First-principles data

We ran rev-vdW-DF2 on O out-diffusion at the Ta(110) surface (1.6 oxygen atoms per square nanometer, reaching the best surface site from the best buried site no deeper than 2.15 Å) and found that its E_a (overall, without ZPE) is 0.18 eV, its ZPE(TS) − ZPE(IS) is -0.02 eV and its preexponential factor A at 300 °C is 6.2e+12 s⁻¹.
We ran r2SCAN-D4//ωB97X-D3(BJ) on the gas-phase dissociative electron attachment e⁻ + GaHI → GaI⁻ + H (remark: not checked against measurements) and found that its reaction threshold energy from thermochemistry at 0 K is 0.60 eV.
We ran r2SCAN-D4//ωB97X-D3(BJ) on the gas-phase dissociative ionization e⁻ + Si(OH)2(OMe)2 → Si(OH)2(OMe) + OCH3⁺ (rearranged) + 2 e⁻ (remark: not checked against measurements) and found that its reaction threshold energy from thermochemistry at 0 K is 12.39 eV.
We ran LAK on r2SCAN geometries on a Zn atom (neighbours O at 1.93, 1.93 and 2.04 Å; nearest metal Zn at 2.95 Å; 1.99 Å from the defect) at an O vacancy (charge +1; the missing O was bonded to 2 In and 2 Zn; nearest metals In at 1.7 Å, Zn at 2.0 Å, Zn at 2.3 Å, Ga at 3.0 Å and In at 3.1 Å) in In-Ga-Zn oxide (amorphous, 1:1:4 metal atomic ratio) (remark: a learned potential made the glass; this form is never the stable one in HSE06) and found that its s-channel spin population in the atom's projector augmented-wave sphere is 0.013 electrons, its atomic p spin population (PAW sphere) is 0.021 electrons and its d contribution to the atomic spin moment inside the PAW sphere is 0.015 electrons.
When a freestanding HfO2 membrane with (-111) faces and 6 cation layers, derived from the monoclinic P21/c polymorph (bare, doped with 1 Ce for Hf per 44 Å² cell, dopants in the outermost cation layer) is calculated with r2SCAN+rVV10 (remark: not checked against measurements; the k-mesh can miss a band edge), the ionization potential (IP) at the face nearest the dopants is 6.34 eV, the E_vac − E_VBM at the far surface is 6.85 eV, the electron affinity (E_vac − E_C), near-dopant face is 4.19 eV, the electron affinity (EA) at the face farther from the dopants is 4.69 eV and the calculated electronic band gap (counting any surface states) is 2.15 eV.
When SiHI3(ads) → SiI3(ads) + H(ads) on the Cu(111) surface is calculated with optB88-vdW//rev-vdW-DF2 (remark: not checked against measurements), the energy change of the surface reaction, each species adsorbed on its own is -0.95 eV.
When an In atom (neighbours O at 2.06, 2.09, 2.20, 2.21, 2.28 and 2.29 Å; nearest metal Ga at 2.90 Å) in In-Ga-Zn oxide (amorphous, 1:1:2 metal atomic ratio) (quenched sample no. 4, free of defects) is calculated with HSE06 ΔSCF on r2SCAN geometries (remark: not checked against measurements; a learned potential made the glass), the In 3d core-level shift (CLS) from the mean In binding energy in the pristine film is -0.18 eV.
When gaseous TaF5(OH2) is calculated with PBE0-D3(BJ), the total dipole moment is 4.21 D, the highest occupied molecular orbital eigenvalue, ε_HOMO is -11.33 eV, the calculated HOMO-LUMO energy gap is 9.54 eV, the E_ZPE is 96.3 kJ/mol, the standard absolute molar entropy, 298 K is 409 J/(mol K) and the harmonic ν̃ of the most intense IR band is 652 1/cm.
When w-Al0.67Sc0.33N:Ga with Ga at 16.7% of cation sites ((0001) growth plane, +2% biaxial strain, disorder represented by a single quasi-random Al24Sc16Ga8N48 supercell) is calculated with r2SCAN+rVV10, the V/N_cation is 23.69 Å^3, the c/a axial ratio is 1.475, the mean u parameter is 0.4047 and the mean biaxial stress (tension positive) is 5.4 GPa.
When an O atom (bonded to 2 Zr at 2.08 to 2.28 Å and 2 Hf at 2.16 to 2.21 Å; 2.4 Å from the defect's centre; 4.1 Å into the orthorhombic Hf0.5Zr0.5O2 from the electrode's outer plane that the polarization points away from) at an O vacancy (3.8 Å into the orthorhombic Hf0.5Zr0.5O2 from the electrode's outer plane that the polarization points away from) in a stack of orthorhombic Hf0.5Zr0.5O2 between TiN(111) electrodes with 5.6 more O per nm² is calculated with PBEsol ΔSCF on r2SCAN geometries (remark: atoms' shifts narrowly missed their lab check; one small model of the interface; the oxide has a head-to-head domain wall), the ΔBE (O 1s, same atom, with defect minus without) is 0.08 eV, the initial-state component of the O 1s CLS vs. the same atom in the defect-free cell is 0.18 eV and the contribution of final-state screening to the oxygen 1s XPS shift compared with the same atom without the defect is -0.10 eV.
We ran ωB97X-D3(BJ) on gaseous SiCl3(acac) (name: (acetylacetonato)trichlorosilane) and found that its vibrational zero-point energy is 3.281 eV.
When cation-codoped polar orthorhombic Hf0.5Zr0.5O2 containing La (6.25% of cation sites) and Ta (6.25% of cation sites) (zero external stress, one special quasi-random Hf14Zr14La2Ta2O64 cell, domain-wall-free switching with interchange of the spacer and polar layers) is calculated with HSE06 on r2SCAN+rVV10 geometries (remark: not checked against measurements; may be too low, as this method's own top may lie elsewhere; another path to the same state is lower), the transition-state energy for polarization switching, relative to the initial polar state is 31.5 meV per formula unit.
We ran r2SCAN+rVV10 on AbA/BaB/AcA/BaB/AbA-stacked 5-layer WS2 (registry given bottom first, anions in caps) (remark: not checked against measurements) and found that its vacuum-aligned CBM at fractional position 0.53 along Γ→K (top-side vacuum reference) is -4.059 eV, its layer 1 character of the conduction-band minimum (bottom layer = 1) is 12 %, its layer 2 character of the conduction-band minimum (bottom layer = 1) is 26 %, its layer 3 character of the conduction-band minimum (bottom layer = 1) is 22 %, its layer 4 character of the conduction-band minimum (bottom layer = 1) is 26 % and its layer 5 character of the conduction-band minimum (bottom layer = 1) is 12 %.
When the reaction N-H* + AlMe2(OiPr) → N-AlMe2* + iPrOH (AlMe2(OiPr) = isopropoxodimethylaluminium) on a-Si3N4 slab terminated by NH2 (4.3 nm⁻²) and NH (4.3 nm⁻²) (10 Pa gas pressure, 1.16 nm² cell) is calculated with transition-state theory on HSE06-D3(BJ)//r2SCAN+rVV10 (remark: not checked against measurements; its edge-sharing tetrahedra may be unusually reactive; one patch of a glass that a learned potential made; the slab has a lower form), the k_B T² d ln k_des/dT for the gaseous product at 250 °C is 0.81 eV and the decadic logarithm of the rate constant for release of the gaseous product from the surface in s⁻¹ at 250 °C is 9.6.
We ran LDA on polar orthorhombic (Pca21) HfO2 with Sr on 3.12% of the cation sites and compensating vacancies on 1.56% of the O sites ((001) layer under equibiaxial strain of -3%, one Hf31SrO63 special quasi-random cell, domain-wall-free polarization reversal through the tetragonal phase) (remark: not checked against measurements) and found that its transition-state energy for polarization switching, relative to the initial polar state is 64.0 meV per formula unit, its energy of the switched state referenced to the as-built state, dopants staying on the same sites is 38.1 meV per formula unit and its spontaneous polarization P_s (half the switched charge along c) is 58.2 μC/cm2.
When an additional N atom in a-Ti42Si8N50 (average over simulation cells, zero-point energy not included) is calculated with PBEsol on rescaled r2SCAN geometries (remark: not checked against measurements; the glass itself settled at a site, which makes this unsure; a most stable site has a host atom moved to another place, and a lower one may have been missed; a learned potential made the glass), the absorption energy per atom at the most stable site relative to N2 gas is -2.22 eV.
When the reaction Cl* + BuSH → SBu* + HCl (BuSH = butanethiol) on Cl-passivated Si(100)-2×1 with each dimer atom bonded to one Cl (1.18 nm² of surface per supercell) is calculated with HSE06-D3(BJ)//r2SCAN+rVV10 (remark: r2SCAN+rVV10 missed its lab check on barriers; the saddle covers only part of the step), the activation energy E_a referenced to the adsorbed state is 0.66 eV and the apparent barrier (transition state vs. separated reactants) is 0.28 eV.
We ran HSE06 on r2SCAN geometries on an O atom (bonded to 1 In, 1 Ga and 1 Zn; 3.54 Å from the defect) at interstitial H (charge +1; as a hydroxyl; nearest metals Ga at 2.4 Å, Ga at 2.4 Å, In at 2.9 Å, In at 3.1 Å and Ga at 3.1 Å) in In-Ga-Zn oxide (amorphous, 2:2:1 metal atomic ratio) (remark: such values missed their lab check; a learned potential made the glass) and found that its C_Q(¹⁷O) is 5.85 MHz.
When gas-phase ligand exchange between Ti(CH3)Cl3 and AlH3 to form TiHCl3 and AlH2(CH3) is calculated with r2SCAN-D4//ωB97X-D3(BJ) (remark: not checked against measurements), the enthalpy change of the reaction at 298 K is 20.2 kJ/mol.
We ran HSE06 on a substitutional titanium impurity (Ti(Ge)) in germanium (uncharged) (remark: from a small supercell, whose images affect the defect strongly) and found that its onsite force constant Φ_ii of the titanium atom along any direction is 10.9 eV/Å².
When the reaction 2 As (top layer) → As2(g) + a dimer vacancy (desorption of a group V dimer) at the two atoms of one dimer (bare As and bare As) on clean In0.5Ga0.5As(001)-c(4×4)β surface (middle dimer in its block, cell area 1.38 nm²) is calculated with r2SCAN+rVV10 (remark: for the first to leave a perfect terrace; one random arrangement of the alloy), the zero-point correction to ΔE_rxn, to the separated products is -0.04 eV.
When gaseous FeBr (name: iron monobromide) is calculated with CCSD(T)//ωB97X-D3(BJ) (remark: not checked against measurements; a ground state's spin is unsure), the vertical IE is 8.04 eV, the adiabatic ionization energy is 7.90 eV, the EA (vertical) is 1.66 eV and the AEA is 1.71 eV.
When hafnium monosilicide (space group Pnma, orthorhombic) (0.2 at.% Hf-rich) is calculated with RPBE + transition-state theory with r2SCAN vibrations (remark: the same calculation in r2SCAN missed its lab check on diffusion in compounds; a lower path may exist), the local Arrhenius slope −k_B ∂ln D/∂(1/T) at 300 °C for net-transport, non-tracer D of Si along c is 3.16 eV, the log10 D_Si (cm²/s) at 100 °C, ∥ c, net transport, not tracer is -46.2, the log10 D_Si (cm²/s) at 300 °C, ∥ c, net transport, not tracer is -31.4 and the log10 D_Si (cm²/s) at 400 °C, ∥ c, net transport, not tracer is -27.2.
We ran PBEsol + Landauer transport on the asymmetric 46.4° grain boundary (12 -11 5)/(16 -3 -5) (Σ29) in fcc Ir (remark: the same calculation in r2SCAN missed its lab check) and found that its specific resistance is 0.591 fΩ m², its mean electron reflectance with the (12 -11 5) grain as the incident side is 53.6 %, its mean electron reflectance with the (16 -3 -5) grain as the incident side is 55.2 % and its Landauer–Büttiker conductance per unit area is 0.9215 ×10¹⁵ S/m².
We ran PBE0-D3(BJ)//ωB97X-D3(BJ) on gaseous Sc(SH) (name: (sulfanyl)scandium) (remark: not checked against measurements) and found that its anion vertical electron detachment energy (VEDE) is 1.06 eV.
When a Ga atom (neighbours O at 1.80, 1.85 and 1.96 Å; H at 1.56 Å; nearest metal Zn at 2.81 Å; 1.56 Å from the defect) at interstitial H (charge -1; as H on metal; nearest metals Ga at 1.6 Å, In at 2.5 Å, In at 2.5 Å, Zn at 2.6 Å and Ga at 2.6 Å) in low-density non-crystalline InGaZnO4 (mass density 5.53 g/cm³) is calculated with r²SCAN (remark: such values missed their lab check; a learned potential made the glass; usually not the lowest form at this charge), the ⁷¹Ga quadrupolar coupling constant C_Q is 24.6 MHz and the η_Q is 0.49.
When a defect pair of the hydrogen interstitial and the hydrogen interstitial (H(i)–H(i)) in monoclinic hafnia (space group P21/c, monoclinic) (charge +1, spin 1/2, about C1 symmetry, nucleus: Hf with 7 O at 2.10 to 2.23 Å and 1 H at 2.37 Å, with the most spin) is calculated with HSE06 (remark: this charge is never the stable one), the local spin population from Voronoi analysis is 0.302 electrons, the net s-electron spin within the atom's projector augmented-wave sphere is 0.002 electrons, the PAW-sphere p spin population of the atom is 0.003 electrons and the integrated d spin density inside the atomic PAW sphere is 0.268 electrons.
We ran harmonic transition-state theory on RPBE//rev-vdW-DF2 on the dissociation of adsorbed RuO4 into adsorbed RuO3 and O on NH-precovered Ru(0001) (7.9 NH per nm²) (slab area 1.02 × 10⁻¹⁴ cm² per cell) (remark: the layer rearranges into a higher form than its reference, and a lower one may exist; an adsorbed state may be short-lived; may be too fast, as any rise to the separated fragments isn't counted) and found that its log10 k_fwd (s⁻¹) at 200 °C is 13.0, its log10 k_fwd (s⁻¹) at 300 °C is 13.1 and its log10 k_fwd (s⁻¹) at 400 °C is 13.1.
We ran r²SCAN on O solute atom at an N lattice site near the I1 SF on (0001) of indium(III) nitride (space group P63mc, hexagonal) (charge state +1) and found that its QTAIM charge of O in the site adjacent to the fault plane is -1.30 e, its shortest interatomic distance from O at the site adjacent to the fault plane (closest site) is 2.233 Å, its QTAIM charge of O at a site remote from the fault is -1.31 e and its nearest-neighbor distance of O far from the fault is 2.232 Å.
We ran B3LYP-D4/C-PCM on the second intermediate in the aqueous cleavage of the Si-O bond of Si(OH)2F-OSiH3 (a cluster model of SiO2) by two HF (3 further explicit waters, etchant at 1 mol/L, its parts already together, associative path; at this point: adduct) and found that its silicon–oxygen separation along the bond to the leaving group is 1.655 Å.
When the reaction Rh(acac)(cod)* → Rh(CH3C(O)CHC(CH2)O)(cod)* + H* on Rh(111) precovered with 5.7 NH per nm² (1.57 nm² cell, acac: acetylacetonate, cod: 1,5-cyclooctadiene) is calculated with harmonic transition-state theory on RPBE//rev-vdW-DF2 (remark: may be too fast, as any rise to the separated fragments isn't counted; the reactant is unbound in this method, so this means little), the log10 k_fwd (s⁻¹) at 200 °C is -21.4, the log10 k_fwd (s⁻¹) at 300 °C is -15.8 and the log10 k_fwd (s⁻¹) at 400 °C is -11.8.
We ran r2SCAN+rVV10//rev-vdW-DF2 on the surface reaction Rh(CH3CH(CH2)CH3)(PF3)2(ads) + H(ads) → Rh(PF3)2(ads) + CH3CH(CH3)CH3(ads) on Al/Rh-terminated RhAl(110) (remark: the same calculation in rev-vdW-DF2 missed its lab check) and found that its energy barrier measured from the isolated adsorbed reactants is 0.39 eV.